Compound & Case & Functional & Remark & Transition level below conduction band (+1/-1) [eV] \\
\hline
substitutional nitrogen impurity (N_O) in an amorphous oxide of In and Ga in the atomic ratio 1:2 & at the oxygen site whose three bonds to gallium measured 1.88, 1.91 and 1.95 Å before defect formation & HSE06 & a learned potential made the glass; not checked against measurements, and a related check on crystals missed; the RPA puts such levels lower in energy; one site in one model & 1.09 \\